a single Fe adatom at a square-microfacet (A-type) step on the Cu(111) surface was studied in r2SCAN+rVV10, where its distance to the nearest Cu atom (at the step's foot) equals 2.42 Å, its Bader charge (at the step's foot) equals 0.39 e and its magnitude of its Hirshfeld spin moment (at the step's foot) equals 3.35 μB.